Simulation summary

With HSE06 on r2SCAN geometries, we obtain for an O atom (bonded to 2 In and 1 Zn; 3.93 Å from the defect) at an O vacancy holding one H (charge -1; as H on metal; the missing O was bonded to 2 In, 1 Ga and 1 Zn; nearest metals Ga at 1.7 Å, Zn at 2.6 Å, In at 2.6 Å, In at 3.0 Å and Zn at 3.4 Å) in low-density a-InGaZnO$_4$ (ρ = 4.75 g/cm³) (remark: such values missed their lab check; a learned potential made the glass; it may ionize in a larger cell; metals trap two of the electrons, and in HSE06 such forms are almost never as stable as charge +1; includes a lasting rearrangement of the glass) a ¹⁷O QCC (C_Q) of 4.84 MHz.
With RPBE//r2SCAN+rVV10, we obtain for the reaction GeH2* → Ge* + H2(g) (elimination from an adsorbed fragment; the group's H leaves with one of its own H atoms) bridging neighbouring atoms of two dimers in one row (Ge and Ge) on otherwise bare Ge(001)-(2×1) (2.56 nm² simulation cell) (remark: not checked against measurements; includes a rearrangement after desorption; other bonds change too; the surface rearranged as it relaxed) a ΔE$_{des}$ of the gaseous product of -0.75 eV.
With r²SCAN, we obtain for a neutral Ru vacancy (V$_{\mathrm{Ru}}$) in Ru [P6$_3$/mmc] (remark: not checked against measurements) a formation energy of 2.80 eV.
With DD-PBE0 on HSE06 geometries, we obtain for an interstitial C atom (C$_{\mathrm{i}}$) in β-Si$_3$N$_4$ (charge -1, spin 1/2, about Cs symmetry, nucleus: Si with 5 N at 1.76 to 1.94 Å, 1.9 Å from the atom with the most spin) (remark: the isotropic part lacks core polarization) a ²⁹Si a$_{iso}$ of 23.3 MHz and an anisotropic HF interaction constant b for ²⁹Si (defined by A∥ = a + 2b) of 0.28 MHz.
Calculations on the gas-phase ligand-exchange reaction SiBr$_4$ + SiH$_2$Cl$_2$ → SiBr$_3$Cl + SiH$_2$BrCl with transition-state theory with Eckart tunneling on CCSD(T)//ωB97X-D3(BJ) (remark: not checked against measurements; its basis overbinds saddles with such heavy atoms, so the barrier is probably too low) yield a base-10 logarithm of the limiting high-pressure rate constant k$_∞$ in cm³ molecule⁻¹ s⁻¹ at 100 °C of -41.5, a base-10 logarithm of the limiting high-pressure rate constant k$_∞$ in cm³ molecule⁻¹ s⁻¹ at 200 °C of -35.7, a base-10 logarithm of the limiting high-pressure rate constant k$_∞$ in cm³ molecule⁻¹ s⁻¹ at 300 °C of -31.9 and a base-10 logarithm of the limiting high-pressure rate constant k$_∞$ in cm³ molecule⁻¹ s⁻¹ at 400 °C of -29.2.
Calculations on the C–Si complex (C$_{\mathrm{O}}$–Si$_{\mathrm{Hf}}$) in baddeleyite-type HfO$_2$ (charge +1, spin 1/2, on the O site with 4 Hf at a mean 2.20 Å, about C1 symmetry, nucleus: Hf with 7 O at 2.01 to 2.37 Å, 3.37 Å from the atom with the most spin) with PBEsol on HSE06 geometries (remark: this charge is never the stable one) yield a Voronoi spin population of the atom of 0.008 electrons.
Calculations on the gas-phase ion-pair formation e⁻ + RuH(CO)4 → Ru(CO)4⁺ + H⁻ + e⁻ with PBE0-D3(BJ)//ωB97X-D3(BJ) (remark: not checked against measurements) yield a thermochemical threshold E$_{th}$(0 K) of 9.18 eV.
With LAK on r2SCAN geometries, we obtain for an In atom (bonded to 6 O; to 5 O without the defect; 2.58 Å from the defect) at interstitial H (charge +1; as a hydroxyl; nearest metals Zn at 2.4 Å, In at 2.6 Å, In at 2.6 Å, Ga at 2.9 Å and Ga at 3.0 Å) in amorphous In-Ga-Zn-O (In:Ga:Zn = 1:2:1) (remark: such values missed their lab check, which had only other elements; a learned potential made the glass) a ¹¹⁵In nuclear quadrupole coupling constant (C_Q) of -189 MHz.
Calculations on bis(ethylcyclopentadienyl)ruthenium adsorbed on a full inhibitor layer of trimethoxy(propyl)silane (bound by Si(nPr)(OMe)3 → SiC5H13O2* + CH2O* + ½ H2; 2.0 per nm²), less one molecule per cell, on bare W(110) (1.48 nm² cell) with rev-vdW-DF2//r2SCAN+rVV10 (remark: not checked against measurements; the reference layer relaxed to a lower form) yield a non-dissociative adsorption energy (negative if bound) of -1.54 eV.
With binary-encounter-Bethe (BEB) theory on Hartree-Fock orbitals with an ωB97M-V threshold, we obtain for gaseous HfF2(NH3) (name: amminedifluorohafnium) (remark: not checked against measurements; Hartree-Fock's electronic state may differ from DFT's; the spin-orbit correction may lower a closed shell slightly too much) a maximum of the total ionization cross section σ$_{ion}$(E) for electron collisions of 9.64 Å² and an electron impact energy at maximum σ$_{ion}$ of 78 eV.
Calculations on the reaction O-H* + WF6 → O-WF5* + HF (first ligand exchange) on hydroxylated wurtzite ZnO(0001), with 5.6 bridging OH per nm² (1.08 nm² cell) with r2SCAN+rVV10 (remark: this method missed its lab check on barriers; a higher saddle may lie on the way; a more strongly bound state lies off this path; other bonds change too; the polar slab has an unscreened field) yield a ΔE‡ (from the adsorbed state) of 1.59 eV.
Calculations on the reaction Si-F + NH3 → Si-NH2 + HF of one molecule with one Si-F bond in fluorosilicate glass (SiOF) with 7 atomic percent fluorine (model composition Si$_{36}$F$_8$O$_{68}$) (r(Si–F) = 1.58 Å, one bond selected for low E$_{product}$, attacked Si CN = 1 (F) + 3 (O), leaving F CN = 1 (Si)) with r2SCAN on r2SCAN+rVV10 geometries (remark: the same calculation in r2SCAN+rVV10 missed its lab check on reaction energies; the glass is a bond-switching model) yield an E(reacted glass) + E(gas-phase by-product) − E(pristine glass) − E(gas-phase reactant) of 0.81 eV.
With CCSD(T)//ωB97X-D3(BJ), we obtain for the gas-phase dissociation Co(MeCp) → Co + MeCp (remark: not checked against measurements) a D_0 of 3.33 eV.
Calculations on the etch step (*NH)(*O)2SiF + HF(g) + NH3(g) → (*NH)(*O)SiF2 + *OH + NH3(g) (HF breaking the Si-O back bond, with NH3 as the proton's relay; NH in place of one of the site's O neighbours) on α-cristobalite SiO$_2$(101) surface with 4.9 single silanols/nm² (lateral cell size: 1.63 nm²) with HSE06-D3(BJ)//r2SCAN+rVV10 (remark: r2SCAN+rVV10 missed its lab check on barriers; a barrierless path may exist; a better way to the gas may need less; a lower adsorbed state, with the proton already passed, may exist; the saddle may be that of another motion) yield an overall reaction barrier, taken as the greatest climb from any state to a later one on the energy profile including desorption of 1.68 eV.
With r²SCAN, we obtain for the a fault with a vector of about [0.67 -0.67 0.5], which began as the antiphase boundary on (1 1 0) with displacement vector 1/2[1 -1 1] in CsCl-type IrAl (remark: not checked against measurements; it slid to another displacement vector as it relaxed) an antiphase boundary energy of 0.579 J m-2.
Calculations on the gas-phase ion-pair formation e⁻ + Zr(SiMe3)Cl3 → Zr(SiMe3)Cl2⁺ (rearranged) + Cl⁻ + e⁻ with r2SCAN-D4//ωB97X-D3(BJ) (remark: not checked against measurements) yield a thermochemical threshold E$_{th}$(0 K) of 7.83 eV.
With harmonic transition-state theory on rev-vdW-DF2, we obtain for splitting of chemisorbed Al(CH$_3$)$_2$Cl$_2$ into adsorbed Al(CH$_3$)$_2$Cl and a chlorine adatom on Al-terminated θ-CuAl$_2$(001) (remark: this method missed its lab check on barriers) a log₁₀ of the forward rate constant k$_f$ (s⁻¹) at 200 °C of 10.8, a log₁₀ of the forward rate constant k$_f$ (s⁻¹) at 300 °C of 11.0, a log₁₀ of the forward rate constant k$_f$ (s⁻¹) at 400 °C of 11.2 and a log10 of the reverse reaction rate per site in s⁻¹ at unit coverages and 300 °C of 10.7.
Calculations on hexafluorobutadiene adsorbed on Si(100)-(2×1), with one OH and one H on each dimer, and every OH on the same side of the row (0.85 intact molecules per nm²) with ωB97M-V//r2SCAN+rVV10 (remark: not checked against measurements; at best metastable, as a reacted form is lower in r2SCAN+rVV10) yield an E$_{slab}$+ads − E$_{slab}$ − E$_{ads}$,free of -0.42 eV.
Calculations on LuPdSn [P-62m] (r2SCAN structure) with HSE yield an average Fermi velocity of 6.45 ×10⁵ m/s.
With r2SCAN with semicore states, we obtain for an O atom (bonded to 4 Zn at 1.89 to 2.04 Å) in indium zinc oxide (amorphous, 1 In per 1 Zn) (melt-quench model no. 4, without defects) (remark: such values missed their lab check; a learned potential made the glass) a ¹⁷O QCC (C_Q) of -2.54 MHz.
With scalar-relativistic MP2, we obtain for an isolated pair of neutral He and Nb atoms (lowest electronic state found, head-on collision, by centre-of-mass energy) (remark: not checked against measurements) a r$_{min}$ at 1000 eV of 0.2591 Å and a r$_{min}$ at 3000 eV of 0.1461 Å.
Calculations on polar orthorhombic HfO$_2$ (space group 29) with cation-site Lu at 12.5% and compensating O vacancies on 3.12% of the O sublattice (fully relaxed Hf$_{28}$Lu$_4$O$_{62}$ supercell, one special quasi-random structure) with DFT-LDA (remark: not checked against measurements) yield a ⟨ε$_∞$⟩ of 5.02.
With transition-state theory on PBEsol, we obtain for a single rhodium adatom on two pseudomorphic layers of Co on Rh(111) (remark: not checked against measurements; it's partly embedded in the top layer; the added element's arrangement is assumed; the prefactor is assumed, and may be tenfold off) a rate per path of the adatom exchange mechanism with a surface-layer atom at 25 °C of 16000 s⁻¹, a rate per path of the adatom exchange mechanism with a surface-layer atom at 100 °C of 1.1e+06 s⁻¹, a rate per path of the adatom exchange mechanism with a surface-layer atom at 250 °C of 1.4e+08 s⁻¹ and a rate per path of the adatom exchange mechanism with a surface-layer atom at 400 °C of 2.2e+09 s⁻¹.
With harmonic transition-state theory on optB88-vdW//rev-vdW-DF2, we obtain for the reaction Ti(HN(CH3)2)(N(CH3)2)2Cp(NH)* → Ti(N(CH3)2)2Cp(NH)* + HN(CH3)2* on N/Ti-terminated TiN(100) (remark: the same calculation in rev-vdW-DF2 missed its lab check on barriers; the barrier may be far too high, as the path may not begin at the reactant's lowest pose) a log₁₀ of the forward rate constant k$_f$ (s⁻¹) at 200 °C of -0.1, a log₁₀ of the forward rate constant k$_f$ (s⁻¹) at 300 °C of 2.5, a log₁₀ of the forward rate constant k$_f$ (s⁻¹) at 400 °C of 4.3 and a log10 of the reverse reaction rate per site in s⁻¹ at unit coverages and 300 °C of -3.0.